Simulation summary

We ran DFT-r2SCAN on SrCu(SO4)2 [P-1] and found that its ΔE_hull is 39 meV per atom, its cohesive energy is 4.64 eV atom⁻¹ and its calculated density is 4.03 g/cm^3.
We ran DFT-r2SCAN on Zr5Sb3N [P63/mcm] and found that its partial DOS of Zr 4d states at EF per eV and Zr atom is 0.95, its partial DOS of Sb 5s states at EF per eV and Sb atom is 0.021, its partial DOS of Sb 5p states at EF per eV and Sb atom is 0.11 and its partial DOS of N 2p states at EF per eV and N atom is 0.12.
We ran r²SCAN+U shifted to the HSE06 gap on SrMn2O4 [Pbcm] and found that its n(0) is 2.11, its optical dielectric constant is 4.46, its n at 589 nm is 2.18, its optical anisotropy Δn in the long-wavelength limit is 0.137, its birefringence (λ = 589 nm) is 0.152 and its Abbe's number is 20.
We ran DFT-r2SCAN on Sc6Rh5Ga [Immm] and found that its real dielectric function ε1(633 nm) is -4.7 and its imaginary permittivity ε″ at 633 nm is 7.9.